Computed values

At the CCSD(T) at the basis limit level, the insertion of AlH into H3Ge-OH shows a binding energy Eb of the complex of 57.09 kJ/mol, an energy barrier of the insertion reaction of -27.01 kJ/mol and a product energy relative to separated reactants of -261.15 kJ/mol.
At the r²SCAN (our DFT code) level, O₂ on Ti(0001) at an oxygen coverage of 1/4 ML shows an O₂ dissociation barrier of 0.00 eV, an O₂ dissociative adsorption energy E_ads of -11.9 eV and a WF before O₂ adsorption of 4.29 eV.
At the r²SCAN (CP2K, relaxed, test path: True) level, the O hop across the O-Si⁴⁺-O unit at site 3 (Si-O-Si bridges of 119° and 126°) in model A of amorphous SiO₂ shows a formation energy with the atom's chemical potential taken in crystalline Si of 4.35 eV and a migration barrier of 1.39 eV.
According to HSE06 with spin–orbit coupling, the Ga-doped a-Ti₀.₅₀(Si,Ge)0.50/Si₀.₅Ge₀.₅ contact stack (wide sample 3, dopant occupying Ge site 15 in the film, next to 6 Ti, 1 Ge and 1 Si) has a segregation energy ΔE_seg vs. bulk of -0.415 eV and an electron barrier height shift of 0.0175 eV.
According to r2SCAN, the S-substituted (112̄3) grain boundary of Ru (large-volume site) has a segregation energy per point defect of -2.63 eV, a grain boundary energy of 0.346 J/m2, an excess volume Vex of 0.651 Å and an area-specific resistance of 0.9471 fΩ m².
At the LDA (SIESTA, unrelaxed, minimal basis) level, the Ru(112̄1) GB shows an area-specific resistance of 0.3016 fΩ m².
According to r²SCAN (our DFT code, relaxing), the Σ17(223) Cu GB with Si_i (site 1) + Si_i (site 2) has a segregation energy per point defect of -0.0568 eV, a grain boundary energy of 0.645 J/m2, an excess volume Vex of 1.02 Å and an area-specific resistance of 0.3829 fΩ m².
According to PET-MAD (a learned potential), the O-doped Ru (101̄1) GB (substitutional, tight site) has a segregation energy per point defect of -1.16 eV and an excess volume Vex of 0.687 Å.
At the PET-MAD (a learned potential) level, a single arsenic diffusion step following the S–Si⁴⁺–O route around site 31 in model D of the Si(111)–SiO₂ boundary (substitutional S at one O position, 153° and 164° Si–O–Si angles) shows a formation energy with the atom's chemical potential taken in crystalline Si of 2.68 eV and a reaction energy of the hop of 2.05 eV.
According to PET-MAD (a learned potential), oxygen on -0.5%-strained Al_ML/Re/Ru(0001) has an adsorption energy E_ads of O at 1/4 monolayer of -5.29 eV, an oxygen adsorption energy for the coverage step from 1/4 to 1/2 ML of -5.03 eV, an adsorption energy of oxygen on increasing the coverage from 1/2 to 1 ML of -5.92 eV and a perpendicular O vibrational frequency at 1/4 ML of 432 cm-1.
According to BEEF-vdW (VASP, free layers: 2, k points: 12, layers: 4), atomic oxygen on a -1.3% strained Rh(111) surface has an adsorption energy E_ads of O at 1/4 monolayer of -1.76 eV, an oxygen adsorption energy for the coverage step from 1/4 to 1/2 ML of -1.35 eV, an adsorption energy of oxygen on increasing the coverage from 1/2 to 1 ML of -0.316 eV, a work-function change Δφ at 1/4 monolayer of 0.72 eV and a perpendicular O vibrational frequency at 1/4 ML of 473 cm-1.
According to the mean of r²SCAN and BEEF-vdW, O_ads on Cu(111) covered with one monolayer of Ni (strain = +1.2%) (remark: may be unconverged) has a work-function change Δφ at 1/4 monolayer of 0.74 eV.
According to PET-MAD (a learned potential, unrelaxed), As for Si in the film (site 7, with 4 Ti, 2 Ge and 2 Si as neighbours) at a contact of amorphous Ti0.33(Si,Ge)0.67 on Si0.5Ge0.5, sample 4 has a segregation energy ΔE_seg vs. bulk of -0.479 eV.
According to a tunnelling model on r²SCAN (VASP, relaxed, k points: 4), B_Si at the a-Ti₀.₅₀Si₀.₅₀/Si contact (plane 4, site 1, 4 Si neighbours, sample 26) has a log₁₀ of contact resistivity ρc in Ω-cm² of -9.20.
At the PET-MAD (a learned potential) level, the Σ13(134) boundary of Cu with O segregated to the spacious substitutional site and the compact lattice site left vacant shows a segregation energy per point defect of -0.824 eV, a grain boundary energy of 0.686 J/m2 and an excess volume Vex of 0.691 Å.
According to HSE06 (CP2K, on relaxed structures), the Ga jump along O-Y-O, with Y replacing Si⁴⁺, at a +4.0%-strained Si(110)/SiO₂ interface (model C, around site 2, ∠Si-O-Si = 123° and 140°) has a reaction energy of the hop of 0.290 eV and a migration barrier of 0.29 eV.
According to LDA (CP2K, unrelaxed, minimal basis), a Σ7(123) Mo GB whose interstitial site 1 is occupied by C has an area-specific resistance of 0.5351 fΩ m².
According to kinetic Monte Carlo on BEEF-vdW (VASP), O/Ag(111) (30 L O₂ at 400 K) has an oxygen surface coverage of 0.00 ML.
According to PET-MAD (a learned potential), a Σ13(510) grain boundary in Cu, second form, with S in hole 2 and C for its tight atom has a segregation energy per point defect of -0.513 eV, a grain boundary energy of 0.533 J/m2 and an excess volume Vex of 0.882 Å.
According to PET-OMATPES (a learned potential), a Σ17(410) grain boundary in Co with B at interstitial site 1 has a segregation energy per point defect of -2.39 eV, a grain boundary energy of -0.0682 J/m2 and an excess volume Vex of 0.227 Å.
At the a tunnelling model on r²SCAN (VASP, relaxed) level, sulfur incorporated in the film on the Si site surrounded by 6 Ti and 2 Si atoms (site 5) in wide sample 4 of silicon contacted with amorphous Ti₀.₅₀Si₀.₅₀ shows a log₁₀ of contact resistivity ρc in Ω-cm² of -9.33.
According to HSE06 (Psi4), the insertion of Al(SH) into H3C-SiH3 has an energy barrier of the insertion reaction of 138.82 kJ/mol, a product energy relative to separated reactants of -99.66 kJ/mol and a S–T splitting of the inserting fragment of 209.19 kJ/mol.
At the PET-MAD (a learned potential) level, germanium migrating across the O–Si(IV)–O unit around site 8 (118° and 128° Si–O–Si bridges) in SiO₂ glass with a single oxygen vacancy shows a reaction energy of the hop of -3.71 eV and a migration barrier of 0 eV.
At the PET-OMATPES (a learned potential) level, the Co Σ5(210) grain boundary with O at interstitial site 1 shows a segregation energy per point defect of -1.16 eV, a grain boundary energy of 0.145 J/m2 and an excess volume Vex of 0.631 Å.
At the a tunnelling model on HSE06 with spin–orbit coupling level, the P-on-Si defect in atomic layer 5 (site 8, next to 4 Si atoms) of the Si/amorphous Ti₀.₅₀Si₀.₅₀ junction, wide sample 1 shows a log₁₀ of contact resistivity ρc in Ω-cm² of -9.48.
At the PET-MAD (a learned potential) level, the Cu Σ7(123) GB doped with C at both interstitial site 1 and the tight substitutional site shows a segregation energy per point defect of -1.04 eV, a grain boundary energy of -0.476 J/m2 and an excess volume Vex of 0.745 Å.
At the r²SCAN (our DFT code, on VASP's structure) level, the gallium impurity occupying silicon site 6, surrounded by 7 Ti, in an amorphous Ti₀.₅₀Si₀.₅₀ contact layer on silicon (sample 15) shows a segregation energy ΔE_seg vs. bulk of -0.185 eV and an electron barrier height shift of -0.0452 eV.
According to PET-MAD (a learned potential), oxygen on Sc(0001) at +0.7% strain has an adsorption energy E_ads of O at 1/4 monolayer of -7.58 eV, an oxygen adsorption energy for the coverage step from 1/4 to 1/2 ML of -7.21 eV, an adsorption energy of oxygen on increasing the coverage from 1/2 to 1 ML of -7.21 eV and a perpendicular O vibrational frequency at 1/4 ML of 396 cm-1.
According to r²SCAN (VASP, relaxed), P_Si at the a-Ti₀.₃₃(Si,Ge)0.67/Si₀.₅Ge₀.₅ contact (sample 4, plane 1, site 2, neighbors: 2 Ti, 2 Ge, 2 Si) has a segregation energy ΔE_seg vs. bulk of -0.881 eV, an electron barrier height shift of -0.119 eV and a dopant-induced volume change of 0.507 Å³.
According to r2SCAN, the S-on-Ge substitutional defect with 3 Ti and 4 Ge neighbours in the amorphous Ti₀.₅₀(Si,Ge)0.50 overlayer on Si₀.₅Ge₀.₅ (contact sample 1, site 6) has a dopant-induced volume change of 3.70 Å³, a residual energy following removal of the dopant impurity of 0.0028 eV and a size of the volume change retained after the dopant is taken out of 0.78 Å³.
According to PET-MAD (a learned potential), oxygen on the Ir(111)-supported Pt monolayer following 10 L O₂ exposure at 450 K has a differential O adsorption energy at the final coverage of -1.02 eV and an average E_ads of O of -1.41 eV.
According to PET-MAD (a learned potential, grain ang: 18, relaxed ang: 12), the Ru (101̄1) grain boundary with C at interstitial site 2 has a segregation energy per point defect of -0.6 eV, a grain boundary energy of -0.332 J/m2 and an excess volume Vex of 0.442 Å.